4 layers of GaS stacked AbbA BccB CbbC BaaB (anion sites in capitals), stacking listed bottom to top, anions in uppercase
functional: rev-vdW-DF2 with spin-orbit coupling
remark: not checked against measurements
mean electrostatic potential at layer 2's atoms minus layer 1's (from the bottom): -7.8 mV
mean electrostatic potential at layer 3's atoms minus layer 2's (from the bottom): 0.2 mV
mean electrostatic potential at layer 4's atoms minus layer 3's (from the bottom): -26.2 mV